Simulation summary

At the transition-state theory on ωB97M-V//r2SCAN+rVV10 level, the reaction Ge-H* + BCl3 → Ge-BCl2* + HCl on Ge(100)-(2×1) with H-Ge-Ge-H surface dimers (one H per dimer atom) (1.28 nm² surface unit cell, gas-phase pressure of 10 Pa) (remark: r2SCAN+rVV10 missed its lab check on sticking probabilities; with estimated vibrations) shows a log10 of the net rate per site in s⁻¹, ignoring competing reactions (150 °C) of -15.7, a log10 of the net rate per site in s⁻¹, ignoring competing reactions (250 °C) of -12.6, a log10 of the net rate per site in s⁻¹, ignoring competing reactions (350 °C) of -10.5 and a log10 of the net rate per site in s⁻¹, ignoring competing reactions (450 °C) of -9.0.

At the transition-state theory on ωB97M-V//r2SCAN+rVV10 level, the reaction O-H* + HfCp2Cl2 → O-Hf(C5H5)2Cl* + HCl (HfCp2Cl2 = dichlorobis(cyclopentadienyl)hafnium) at a full inhibitor layer of bis(dimethylamino)dimethylsilane (bound by SiMe2(NMe2)2 + H* → SiC4H12N* + C2H7N; 2.1 per nm²) on amorphous SiO2 with 4.1 OH/nm² (1.45 nm² surface unit cell, gas-phase pressure of 10 Pa) (remark: not checked against measurements; an unconfirmed saddle; one patch of a glass that a learned potential made; the slab has a lower form; with estimated vibrations) shows a log10 of the net rate per site in s⁻¹, ignoring competing reactions (150 °C) of -10.2, a log10 of the net rate per site in s⁻¹, ignoring competing reactions (250 °C) of -8.9 and a log10 of the net rate per site in s⁻¹, ignoring competing reactions (350 °C) of -7.9.

At the transition-state theory on optB88-vdW//r2SCAN+rVV10 level, the reaction O-H* + HfI4 → O-HfI3* + HI at a full inhibitor layer of (dimethylamino)trimethylsilane (bound by SiMe3(NMe2) + H* → SiC3H9* + C2H7N; 2.5 per nm²), less one molecule per cell, on amorphous HfO2 with 6.7 OH per nm² (1.19 nm² cell, gas at 10 Pa) (remark: not checked against measurements; a higher saddle may lie on the way; a lower path may exist; from a constrained structure, not a true saddle; one patch of a glass that a learned potential made; the rate leaves out the wait in a deeper state, so may be far too fast; the top may be a constrained point on the way into the layer; with estimated vibrations) shows a log10 of the net rate per site in s⁻¹, ignoring competing reactions (150 °C) of 3.9, a log10 of the net rate per site in s⁻¹, ignoring competing reactions (250 °C) of 3.1 and a log10 of the net rate per site in s⁻¹, ignoring competing reactions (350 °C) of 2.4.

According to transition-state theory on r2SCAN+rVV10, the reaction [C4H10O3P]* + Ru(chd)(CO)3 → [C4H10O3P]Ru(chd)(CO)2* + CO (Ru(chd)(CO)3 = tricarbonyl(1,3-cyclohexadiene)ruthenium) at a full inhibitor layer of butylphosphonic acid (bound by BuPO3H2 → PC4H10O3* + ½ H2; 5.6 per nm²) on bare TiN(100) slab (1.78 nm² surface unit cell, gas-phase pressure of 10 Pa) (remark: not checked against measurements; from a constrained structure, not a true saddle; its electronic state is in doubt; the final products' energy is unknown; with estimated vibrations) has a log10 of the net rate per site in s⁻¹, ignoring competing reactions (150 °C) of -94.5, a log10 of the net rate per site in s⁻¹, ignoring competing reactions (250 °C) of -77.0 and a log10 of the net rate per site in s⁻¹, ignoring competing reactions (350 °C) of -65.1.

At the transition-state theory on r2SCAN+rVV10 level, the reaction [C5H7N2]* + Mo(CO)6 → [C5H7N2]Mo(CO)5* + CO at a full inhibitor layer of 1,3-dimethylimidazol-2-ylidene (bound by IMe → C5H7N2* + ½ H2; 3.4 per nm²) on bare tungsten(110) (1.48 nm² surface unit cell, gas-phase pressure of 10 Pa) (remark: not checked against measurements; from a constrained structure, not a true saddle; the final products' energy is unknown; with estimated vibrations) shows a log10 of the net rate per site in s⁻¹, ignoring competing reactions (150 °C) of -38.4, a log10 of the net rate per site in s⁻¹, ignoring competing reactions (250 °C) of -31.6 and a log10 of the net rate per site in s⁻¹, ignoring competing reactions (350 °C) of -26.9.

According to transition-state theory on rev-vdW-DF2//r2SCAN+rVV10, the reaction MoO2Br2 → MoO2Br* + Br* at a full inhibitor layer of bis(dimethylamino)dimethylsilane (bound by SiMe2(NMe2)2 → SiC6H17N2* + ½ H2; 2.0 per nm²), less one molecule per cell, on bare molybdenum(110) (1.54 nm² surface unit cell, gas-phase pressure of 10 Pa) (remark: not checked against measurements; an unconfirmed saddle; other bonds change too; the product can fall back, so it assumes a further step that takes 1 s; with estimated vibrations) has a log10 of the net rate per site in s⁻¹, ignoring competing reactions (250 °C) of 1.9, a log10 of the net rate per site in s⁻¹, ignoring competing reactions (400 °C) of 1.5 and a log10 of the net rate per site in s⁻¹, ignoring competing reactions (550 °C) of 1.2.

At the transition-state theory on rev-vdW-DF2//r2SCAN+rVV10 level, the reaction [C2H3O2]* + MoO2Cl2 → Cl* + [C2H3O2]MoO2Cl* at a full inhibitor layer of acetic acid (bound by AcOH → C2H3O2* + ½ H2; 7.6 per nm²) on bare ruthenium(0001) (1.57 nm² surface unit cell, gas-phase pressure of 10 Pa) (remark: not checked against measurements; a lower path may exist; an unconfirmed saddle; the adsorbed precursor is ionized, so this holds only at about one per cell; the product can fall back, so it assumes a further step that takes 1 s; with estimated vibrations) shows a log10 of the net rate per site in s⁻¹, ignoring competing reactions (250 °C) of -19.4, a log10 of the net rate per site in s⁻¹, ignoring competing reactions (400 °C) of -18.1 and a log10 of the net rate per site in s⁻¹, ignoring competing reactions (550 °C) of -17.3.

According to transition-state theory on optB88-vdW//r2SCAN+rVV10, the reaction [CH3O3S]* + Mo(CO)6 → [CH3O3S]Mo(CO)5* + CO at a full inhibitor layer of methanesulfonic acid (bound by MeSO3H + OH* → CH3SO3* + H2O; 3.6 per nm²), less one molecule per cell, on amorphous Al2O3 with 7.2 OH/nm² (1.11 nm² surface unit cell, gas-phase pressure of 10 Pa) (remark: not checked against measurements; one patch of a glass that a learned potential made; the slab has a lower form; with estimated vibrations) has a log10 of the net rate per site in s⁻¹, ignoring competing reactions (150 °C) of -7.5, a log10 of the net rate per site in s⁻¹, ignoring competing reactions (250 °C) of -6.0 and a log10 of the net rate per site in s⁻¹, ignoring competing reactions (350 °C) of -5.0.

At the transition-state theory on HSE06-D3(BJ)//r2SCAN+rVV10 level, the reaction O-H* + MoO2Cl2 → O-MoO2Cl* + HCl at a full inhibitor layer of acetic acid (bound by AcOH + OH* → C2H3O2* + H2O; 4.1 per nm²), less one molecule per cell, on amorphous TiO2 with 4.1 OH per nm² (1.46 nm² cell, gas at 10 Pa) (remark: not checked against measurements; one patch of a glass that a learned potential made; with estimated vibrations) shows a log10 of the net rate per site in s⁻¹, ignoring competing reactions (250 °C) of 3.2, a log10 of the net rate per site in s⁻¹, ignoring competing reactions (400 °C) of 2.3 and a log10 of the net rate per site in s⁻¹, ignoring competing reactions (550 °C) of 1.8.

According to transition-state theory on rev-vdW-DF2//r2SCAN+rVV10, the reaction [C6H4N3]* + Hf(NMe2)4 → NMe2* + [C6H4N3]Hf(NMe2)3* (Hf(NMe2)4 = tetrakis(dimethylamido)hafnium) at a full inhibitor layer of benzotriazole (bound by benzotriazole → C6H4N3* + ½ H2; 4.7 per nm²) on bare copper(111) (1.48 nm² surface unit cell, gas-phase pressure of 10 Pa) (remark: not checked against measurements; a structure isn't fully relaxed; from a constrained structure, not a true saddle; the final products' energy is unknown; with estimated vibrations) has a log10 of the net rate per site in s⁻¹, ignoring competing reactions (150 °C) of -65.4, a log10 of the net rate per site in s⁻¹, ignoring competing reactions (250 °C) of -54.0 and a log10 of the net rate per site in s⁻¹, ignoring competing reactions (350 °C) of -46.1.

According to transition-state theory on HSE06-D3(BJ)//r2SCAN+rVV10, the reaction RuO4 → RuO4* (in which the surface's Si-N bond parts) at a full inhibitor layer of CF3COOH (bound by CF3COOH + NH2* → C2O2F3* + NH3; 3.4 per nm²) on non-crystalline Si3N4 with 4.3 surface NH2 and 4.3 surface NH per square nanometer (1.16 nm² surface unit cell, gas-phase pressure of 10 Pa) (remark: not checked against measurements; from a constrained structure, not a true saddle; its edge-sharing tetrahedra may be unusually reactive; one patch of a glass that a learned potential made; the final products' energy is unknown; the slab has a lower form; with estimated vibrations) has a log10 of the net rate per site in s⁻¹, ignoring competing reactions (150 °C) of -30.7, a log10 of the net rate per site in s⁻¹, ignoring competing reactions (250 °C) of -24.7 and a log10 of the net rate per site in s⁻¹, ignoring competing reactions (350 °C) of -20.6.

At the transition-state theory on r2SCAN+rVV10 level, the reaction RuCpEt(CO)2 → C9H9O2Ru* + H* (by C-H scission; RuCpEt(CO)2 = dicarbonyl(cyclopentadienyl)(ethyl)ruthenium) on bare platinum(111) (1.07 nm² surface unit cell, gas-phase pressure of 10 Pa) (remark: this method missed its lab check on sticking probabilities; assumes that the H is carried off; its electronic state is in doubt; with estimated vibrations) shows a log10 of the net rate per site in s⁻¹, ignoring competing reactions (150 °C) of 4.2, a log10 of the net rate per site in s⁻¹, ignoring competing reactions (250 °C) of 4.2, a log10 of the net rate per site in s⁻¹, ignoring competing reactions (350 °C) of 4.1 and a log10 of the net rate per site in s⁻¹, ignoring competing reactions (450 °C) of 4.1.